Calculated properties

Within HSE12s, Ca1 In1 O1 Sr2 (space group P4/mmm, no. 123) (remark: without LO-TO splitting) is found to have a highest-frequency Γ mode without LO–TO splitting of 337 cm-1.
Ag2 C3 Cu1 N3 S3 (space group Cm, no. 8) was studied in r²SCAN, where its cell volume per atom equals 20.5 A^3/atom.
Within GGA-PBEsol, LaYZn2In2 (space group P-3m1) is found to have a lowest optical phonon frequency at Γ (imaginary shown as negative) of -66.43 cm-1.
As3 P1 Se2 Te4 (space group Cm, no. 8) was studied in HSE06+D3(BJ) (remark: doubtful: it includes the strain energy of another functional's geometry), where its energy of mixing ΔE_mix (reference states: Te2As2Se and Te2P2Se, both in space group R-3m) equals 4.653 meV/atom.
BaAuO2 (space group P63/mmc) was studied in r²SCAN, where its lowest optical phonon frequency at Γ (imaginary shown as negative) equals 25.08 cm-1.
Ir7 Sn1 (space group Fm-3m, no. 225) was studied in SCAN, where its cell volume per atom equals 14.2 A^3/atom.
Within HSE, V5Os (space group Cmmm) is found to have a lowest optical phonon frequency at Γ (imaginary shown as negative) of 188.6 cm-1.
Cu2 Hg1 Se4 Si1 (space group I-42m, no. 121) was studied in HISS, where its orientationally averaged effective hole mass (harmonic average) equals 0.314 mₑ.
ordered ZrCuSiAs0.5P0.5 (space group P4mm, no. 99) was studied in GGA-PBEsol, where its bulk modulus B_0 equals 146 GPa.
Al1 Cu4 Ge1 Sc1 Ti1 (space group P4/mmm, no. 123) was studied in PET-OMAD-S (machine-learned potential) (remark: without LO-TO splitting), where its highest-frequency Γ mode without LO–TO splitting equals 311 cm-1.
Within HSE, AgCuZnSiTe4 (space group I-4) is found to have an E_form of -0.28 eV atom⁻¹.
Ge2 Sr1 Te3 (space group P-3m1, no. 164) was studied in PET-OMAD-S (machine-learned potential), where its bulk modulus B_0 equals 44 GPa.